Q: What does r²SCAN give for the (001) surface of BaSrCuO3 (C2/m) (ending in Ba over O, from the bulk band edges) (remark: The ionisation energy lies outside the usual range, so it may be wrong)?
A: The ionization energy is 1.58 eV.